Computed values

monoclinic HfO2 (P2_1/c), Se_O defect, 3-fold Hf-coordinated O site, mean distance 2.08 Å, total magnetic moment 1 μB for q = +1 and 0 μB for q = 0 | DFT-HSE06 (remark: it has rearranged away from the named sites; one charge is never the lowest (negative U); such energies were too low in their lab check) | vertical emission energy if radiative (electron capture at charge +1): 2.49 eV | vertical photoionization energy (electron release from charge 0): 4.75 eV
α-quartz SiO2 (P3221), Pd on Si's site, net spin 1 μB at charge -1 and 0 μB at charge -2, in a metastable form at charge -2 | DFT-r2SCAN (remark: a lower electronic state was found; a lower state was found; such energies were too low in their lab check) | vertical emission energy if radiative (electron capture at charge -1): 0.82 eV | vertical photoionization energy (electron release from charge -2): 3.27 eV | vertical emission energy if radiative (hole capture at charge -2): 3.34 eV | vertical photoionization energy (hole release from charge -1): 5.78 eV
GaN, Ge_N defect, total spin moment of 0 μB in the +5 charge state and 1 μB in the +4 charge state, with a metastable structure in the +5 charge state | HISS (remark: it has rearranged away from the named sites; the same atoms are lower as another defect; one charge is never the lowest (negative U); an unsure charge correction; such values missed their lab check) | vertical emission energy if radiative (electron capture at charge +5): 3.03 eV | vertical photoionization energy (hole release from charge +5): 1.03 eV
β-Si3N4 (P63/m), Au on Si's site, net spin 1 μB at charge -2 and 0 μB at charge -3 | DFT-r2SCAN (remark: such energies were too low in their lab check) | vertical emission energy if radiative (electron capture at charge -2): 1.35 eV | vertical photoionization energy (electron release from charge -3): 3.21 eV | vertical emission energy if radiative (hole capture at charge -3): 1.78 eV | vertical photoionization energy (hole release from charge -2): 3.64 eV
Si, Li_i–V_Si, net spin moment: 3 μB for charge 0, 2 μB for charge -1 | DFT-HSE06 (remark: the spin is unsure; such energies were too low in their lab check) | vertical emission energy if radiative (electron capture at charge 0): 0.27 eV | vertical photoionization energy (electron release from charge -1): 0.62 eV | vertical emission energy if radiative (hole capture at charge -1): 0.52 eV | vertical photoionization energy (hole release from charge 0): 0.87 eV